First-principles data

Calculations on a T-phase (P42/nmc) ZrO2 (101) film with 5 layers of metal ions and vacuum on both sides (reference cell for hkl: 3.6 × 3.6 × 5.2 Å, adsorbate loading per face: 1 H2O per 45 Å²) with r2SCAN+rVV10 (remark: not checked against measurements; sensitive to the arrangement of H; the k-mesh can miss a band edge) yield an ionisation energy (mean of both faces) of 6.91 eV, an electron affinity (mean of both faces) of 2.48 eV and a computed band gap (counting any surface states) of 4.43 eV.
Calculations on a freestanding (100)-oriented film of rocksalt MgO (Fm-3m, 8 cation layers thick) (double-sided adsorption, 2 H2O per side per (2×2) cell of 35 Å²) with one-shot HSE06 on r2SCAN+rVV10 orbitals and geometries (remark: not checked against measurements; sensitive to the arrangement of H; the k-mesh can miss a band edge) yield an ionisation energy (mean of both faces) of 6.46 eV, an electron affinity (mean of both faces) of 1.33 eV and a computed band gap (counting any surface states) of 5.13 eV.